Calculated properties

With HSE06, we obtain for Pt on Si's site next to interstitial C in diamond cubic Si (Fd-3m) (charge +1, spin 1/2, about Cs symmetry, nucleus: Si with 4 Si at 2.32 to 2.36 Å, 3.29 Å from the atom with the most spin, mean of 2 alike) (remark: the isotropic part lacks core polarization) an isotropic part of the ²⁹Si hyperfine tensor of -44.2 MHz and an axial spin-dipolar term b of the ²⁹Si A-tensor (A∥ = a_iso + 2b) of -5.97 MHz.